Computed values

We ran r²SCAN on a (11-20)-oriented surface of silver indium ditelluride (AgInTe2) in R-3m (4.2 Å film) and found that its ionization energy is 5.56 eV.

We ran r²SCAN on a (110)-oriented surface of tetragonal silver gallium disulfide (6.0 Å film) and found that its ionization energy is 6.19 eV.